| Compound | Symmetry | Case | Theory | Remark | Result |
|---|---|---|---|---|---|
| AgIn4La5 (1 0 1) | P4/mmm, tetragonal | film 10.9 angstroms in thickness | r²SCAN+SOC | - | density of electronic states g(E) within roughly 0.2 eV on either side of the Fermi level 1.122 states/eV per atom |
| AgPtZr4 (1 1 0) | P4/mmm, tetragonal | film 9.4 angstroms in thickness | PBEsol | - | density of electronic states g(E) within roughly 0.2 eV on either side of the Fermi level 1.127 states/eV per atom |
| Ag8Au (1 0 0) | I4/mmm, tetragonal | film 17.2 angstroms in thickness | PBEsol | - | density of electronic states g(E) within roughly 0.2 eV on either side of the Fermi level 0.345 states/eV per atom |
| Al2CuTi3 (0 0 1) | P2/m, monoclinic | film 13.7 angstroms in thickness | rev-vdW-DF2 | - | density of electronic states g(E) within roughly 0.2 eV on either side of the Fermi level 1.159 states/eV per atom |
| CaP2Pd4 (0 0 1) | P42/mnm, tetragonal | film 9.2 angstroms in thickness | HSE06 | - | density of electronic states g(E) within roughly 0.2 eV on either side of the Fermi level 0.446 states/eV per atom |
| GaPd2SnSr (1 0 0) | P4/nmm, tetragonal | film 9.2 angstroms in thickness | PBEsol | - | density of electronic states g(E) within roughly 0.2 eV on either side of the Fermi level 0.591 states/eV per atom |
| Au3Cu3Ga (0001) | P63/m, hexagonal | film 9.0 angstroms in thickness | r2SCAN | - | density of electronic states g(E) within roughly 0.2 eV on either side of the Fermi level 0.275 states/eV per atom |
| YRu2Ge2 | I4/mmm | - | PBEsol | - | density of electronic states g(E) within roughly 0.2 eV on either side of the Fermi level 0.562 states/eV per atom |
| CLa6N2 (1 0 0) | P-1, triclinic | film 10.7 angstroms in thickness | r2SCAN | - | density of electronic states g(E) within roughly 0.2 eV on either side of the Fermi level 0.884 states/eV per atom |
| CaCuP2 | Cmcm, orthorhombic | - | LDA | - | density of electronic states g(E) within roughly 0.2 eV on either side of the Fermi level 0.260 states/eV per atom |
| Zr2Ta2Rh | I4/mmm | (110) surface, 4.7 Å film | BEEF-vdW | - | density of electronic states g(E) within roughly 0.2 eV on either side of the Fermi level 1.317 states/eV per atom |
| Pd2AgSb | - | (110) film, about 9 Å thick (on the ordered crystal's own axes), with Li for the outermost Ag | BLYP | doubtful | density of electronic states g(E) within roughly 0.2 eV on either side of the Fermi level 0.400 states/eV per atom |
| As2BaSc2 (1 0 1) | I4/mmm, tetragonal | film 8.3 angstroms in thickness | r2SCAN | - | density of electronic states g(E) within roughly 0.2 eV on either side of the Fermi level 0.975 states/eV per atom |
| Ti3VAl2N2 | P3m1 | (11-20) surface, 4.4 Å film | r²SCAN+D3(BJ) | - | density of electronic states g(E) within roughly 0.2 eV on either side of the Fermi level 0.528 states/eV per atom |
| Ta3W2C5 | Immm | (010) surface, 4.4 Å film | PBEsol | - | density of electronic states g(E) within roughly 0.2 eV on either side of the Fermi level 0.569 states/eV per atom |
| LuPb2 | I4/mmm | (100) surface, 5.8 Å film | r²SCAN+SOC | - | density of electronic states g(E) within roughly 0.2 eV on either side of the Fermi level 0.834 states/eV per atom |
| Ag3Au4La2 | - | film, in (001) orientation,, ≈7-Å-thick layer, indices in the ordered crystal's lattice basis | r2SCAN | - | density of electronic states g(E) within roughly 0.2 eV on either side of the Fermi level 0.469 states/eV per atom |
| Hf4IrRu3 (1 0 0) | I4/mmm, tetragonal | film 4.6 angstroms in thickness | PBEsol | - | density of electronic states g(E) within roughly 0.2 eV on either side of the Fermi level 0.630 states/eV per atom |
| ordered Sr0.5Ca2.5Mg2 | P4/mmm, tetragonal | - | vdW-DF3-opt1 | - | density of electronic states g(E) within roughly 0.2 eV on either side of the Fermi level 1.045 states/eV per atom |
| Mo4Cr5 | I4/mmm | - | PBEsol | - | density of electronic states g(E) within roughly 0.2 eV on either side of the Fermi level 0.710 states/eV per atom; arithmetic mean of the Voigt and Reuss shear moduli 123.8 GPa; aggregate Young's modulus Y (VRH) 322.5 GPa; second-order elastic constant C11 486.6 GPa; second-order elastic constant C12 164.0 GPa; second-order elastic constant C13 166.8 GPa |
| Co2NiSi3 | - | (11-20) film, about 8 Å thick ({110} on the underlying cubic axes), with Pd for the outermost Co | PBEsol | - | density of electronic states g(E) within roughly 0.2 eV on either side of the Fermi level 0.425 states/eV per atom |
| Hf6N5 (1 1 0) | C2/m, monoclinic | film 9.1 angstroms in thickness | PBEsol | - | density of electronic states g(E) within roughly 0.2 eV on either side of the Fermi level 0.429 states/eV per atom |
| CoS4Ti2 (0 0 1) | C2/m, monoclinic | film 10.2 angstroms in thickness | HISS | - | density of electronic states g(E) within roughly 0.2 eV on either side of the Fermi level 0.314 states/eV per atom |
| ScCu4P2 | - | (11-20) film, about 8 Å thick (on the ordered crystal's own axes), with Co for the outermost Cu | HSE06 | - | density of electronic states g(E) within roughly 0.2 eV on either side of the Fermi level 0.204 states/eV per atom; spin polarisation near the Fermi level -18.42 %; largest local spin magnetic moment μ_spin 1.889 μ_B |